Simulation summary

formula  system  functional  remark  solute binding energy at the most stable site relative to a substitutional site in bulk Ru, negative if bound [eV]
magnesium impurity at the CSL Σ7 (21$\bar{3}$0)[0001] symmetric tilt boundary in close-packed hexagonal ruthenium  solute coverage of one atom per 0.61 nm²  DFT (r2SCAN)  this method missed its lab check  -1.65